According to PBE+D3(BJ), CaHg2SnO5 (No. 156) has a cell volume per atom of 14 Å3/atom.